We ran PBEsol on HSE06 geometries on Mn at an interstitial site next to an Au substitutional in Si (charge -1, spin 5/2, about C3v symmetry, nucleus: Mn with 9 Si at 2.50 to 2.76 Å and 1 Au at 2.52 Å, part of the defect and with the most spin) (remark: not a gapped ground state in this method; sensitive to the k-mesh) and found that its net spin within the atom's Voronoi cell is 3.184 electrons.
When an ordered monolayer of the carboxylic acid C7H5F9O2 (R-COOH → RCOO* + H*, R = 1H,1H,2H,2H-perfluorohexyl, H* on a surface anion) on bare α-Al2O3(0001) (2.04 molecules per nm², 2 per cell) is calculated with optB88-vdW on rev-vdW-DF2 geometries (remark: this kind of calculation missed its lab check; such changes were mostly too negative; includes a rearrangement of the surface; a surface atom has sunk, which raises the work function, and another form may be as low), the WF shift vs. uncoated substrate (flat-band vacuum-level step) is -0.31 eV.
We ran DD-PBE0 on HSE06 geometries on vanadium at the Si position next to Be at the Si position in 4H-SiC (P63mc, hexagonal) (4H polytype, charge -2, spin 1/2, on the hexagonal site of Si and the quasi-cubic site of Si, about Cs symmetry, nucleus: C with 3 Si at 1.86 to 1.87 Å and 1 V at 2.09 Å, 2.09 Å from the atom with the most spin) and found that its isotropic ¹³C hyperfine coupling constant is -18.6 MHz, its axial component b of the carbon-13 hyperfine tensor (A∥ = a + 2b) is -0.95 MHz and its net spin within the atom's Voronoi cell is 0.004 electrons.
When the band of the symmetric Si-C stretch of CH3 bonded to Si (one mode per cell) at the reacting site after the step SiMe3(NMe2) → SiMe3* + NMe2* on bare hexagonal La2O3(0001) (1.2 nm² cell) is calculated with r2SCAN+rVV10 (remark: such values missed their lab check in r2SCAN+rVV10; the product may have lower forms), the harmonic frequency is 613 1/cm and the harmonic vibrational frequency upon H-to-D isotopic substitution is 547 1/cm.
When the aqueous cleavage of the Sc-N bond of ScCl2(H2O)-NHSc(OH)2(H2O) (a cluster model of ScN) by H3PO4 (3 further explicit waters, etchant at 1 mol/L, a path on which the metal first binds the new group) is calculated with LC-ωPBE-D3(BJ)/SMD//B3LYP-D4 (remark: this method missed its lab check; rough, as its top isn't a saddle; the metal has fewer neighbors than in many solids, so may react far more easily than its film; the metal may hold too few waters; ωB97M-V's barriers on metals are below measured ones; forms with a further bridge, which can be much lower, were left out), the Gibbs free energy of activation ΔG‡ at 25 °C for the greatest climb from the reactants or any previously reached minimum (whether or not on the path) is 78.3 kJ/mol and the common logarithm of the transition-state theory (TST) rate per bond per second in 1 molar etchant at 25 °C is -0.9.
We ran r²SCAN on the (100) twin boundary in monoclinic HfO2 with Zr substituted on a Hf site (solute on the Hf sublattice 1.1 Å from the boundary plane, charge state 0, coverage one atom per 1.10 nm²) (remark: not checked against measurements) and found that its solute segregation energy, referenced to a substitutional site in bulk HfO2 (negative values favour segregation) is 0.00 eV.
We ran rev-vdW-DF2 on the band of the rock of CH3 bonded to Si (the highest in wavenumber of 3 such; 3 modes per cell) at the reacting site before the step O-SiMe3* + Sn(NMe2)4 → O-Sn(NMe2)3* + SiMe3(NMe2) (earlier: SiMe3(NMe2) binds at O-H and loses NMe2 as HNMe2) on SiO2(101) (α-cristobalite, 4.9 single silanols/nm²) (lateral cell size 1.6 nm²) (remark: not checked against measurements) and found that its integrated IR absorption intensity per cell, polarised along the surface normal is 22 km/mol.
When Mo migration by the vacancy mechanism in ZrSi2 (Cmcm) (on Zr's site, paired with a vacancy of Zr, axes c < a < b) is calculated with optB86b-vdW on r2SCAN geometries (remark: not checked against measurements; an upper bound; activation energies built on it missed their lab check), the migration energy along [100] is 4.66 eV, the in-plane (010) migration barrier, upper bound is 4.87 eV, the upper bound on the migration barrier for three-dimensional diffusion is 5.86 eV and the energy of the highest solute–vacancy exchange transition state above the lowest-energy solute–vacancy pair is 4.24 eV.